CaCrNiAs2 (I-4m2), W substituting for Cr, 1 in 5 by PBEsol+DMFT -> largest lasting moment of a d shell in the paramagnet 2.519 μB, largest instantaneous moment of a d shell 3.089 μB
Mn5B2Ga (I4/mcm) by PBEsol+DMFT -> largest lasting moment of a d shell in the paramagnet 1.856 μB, largest instantaneous moment of a d shell 2.622 μB, mass enhancement of the quasiparticles 4.127